Compound; Symmetry; Case; Method; Remark; Result
wurtzite AlN; P63mc; Au on Al's site, net spin 3 μB at charge +1 and 2 μB at charge 0; HISS; such values missed their lab check; "emission linewidth at 0 K for electron capture by the +1 charge state 0.41 eV; spectral width of the emission at T = 0 K (h⁺ capture, initial q = 0) 0.42 eV"
cubic diamond (C); -; Be-vacancy complex, total magnetic moment 0 μB for q = 0 and 1 μB for q = -1; r²SCAN; such values missed their lab check; spectral width of the emission at T = 0 K (h⁺ capture, initial q = -1) 0.19 eV
Si; -; defect pair of a Zn substitutional and an O interstitial defect, net magnetization 0 μB (q = 0), 1 μB (q = -1), metastable geometry for q = 0; DD-r2SCAN; such values missed their lab check; "emission linewidth at 0 K for electron capture by the 0 charge state 0.13 eV; spectral width of the emission at T = 0 K (h⁺ capture, initial q = -1) 0.12 eV"
ordered Hf0.5Zr0.5O2; Pc; defect pair of W on the Hf site and a H interstitial defect, net magnetization 1 μB (q = +2), 2 μB (q = +1), metastable geometry for q = +2; HSE; "the pair isn't bound at some charges; such values missed their lab check"; emission linewidth at 0 K for electron capture by the +2 charge state 0.55 eV
GaN; -; defect pair of Fe on the Ga site and a missing N atom, total magnetic moment 5 μB for q = +1 and 4 μB for q = 0; r²SCAN; such values missed their lab check; spectral width of the emission at T = 0 K (h⁺ capture, initial q = 0) 0.36 eV
α-Al2O3; -; vanadium on the Al site, total magnetic moment 0 μB for q = +2 and 1 μB for q = +1; HSE; such values missed their lab check; emission linewidth at 0 K for electron capture by the +2 charge state 0.77 eV
zincblende SiC; -; Cl on the C site, total magnetic moment 1 μB for q = +2 and 0 μB for q = +1; r²SCAN; such values missed their lab check; spectral width of the emission at T = 0 K (h⁺ capture, initial q = +1) 0.26 eV
monoclinic HfO2; P2_1/c; defect pair of Ca on the Hf site and a H interstitial defect, net magnetization 1 μB (q = -2), 0 μB (q = -3), metastable geometry for q = -2; r²SCAN; "one charge is never the lowest (negative U); the pair isn't bound at some charges; the host also self-traps holes; such values missed their lab check"; spectral width of the emission at T = 0 K (h⁺ capture, initial q = -3) 0.49 eV
bixbyite In2O3; Ia-3; Pd on In's site, on the In site with 6 O neighbours at a mean 2.18 Å, net spin 0 μB at charge +1 and 1 μB at charge 0; HISS; "the host also self-traps holes; such values missed their lab check"; spectral width of the emission at T = 0 K (h⁺ capture, initial q = 0) 0.56 eV
anatase TiO2; I41/amd; Fe on Ti's site, net spin 4 μB at charge +2 and 3 μB at charge +1; HSE; "the same atoms are lower as another defect; the spin is unsure; such values missed their lab check"; emission linewidth at 0 K for electron capture by the +2 charge state 0.58 eV
Ge; -; defect pair of a C substitutional and a P substitutional, total magnetic moment 1 μB for q = 0 and 0 μB for q = -1; DD-r2SCAN; "the pair isn't bound at some charges; such values missed their lab check"; spectral width of the emission at T = 0 K (h⁺ capture, initial q = -1) 0.13 eV
hexagonal La2O3; -; Fe on the La site, total magnetic moment 4 μB for q = -1 and 3 μB for q = -2; DD-r2SCAN; "it has rearranged away from the named sites; one vibration describes it poorly; the host also self-traps holes; such values missed their lab check"; spectral width of the emission at T = 0 K (h⁺ capture, initial q = -2) 0.37 eV
monoclinic ZrO2; -; Ta on the Zr site, total magnetic moment 0 μB for q = +1 and 1 μB for q = 0; HSE; "the host also self-traps holes; such values missed their lab check"; spectral width of the emission at T = 0 K (h⁺ capture, initial q = 0) 0.55 eV
GaAs; -; Os on the Ga site, total magnetic moment 0 μB for q = +1 and 1 μB for q = 0; r²SCAN; such values missed their lab check; "emission linewidth at 0 K for electron capture by the +1 charge state 0.11 eV; spectral width of the emission at T = 0 K (h⁺ capture, initial q = 0) 0.11 eV"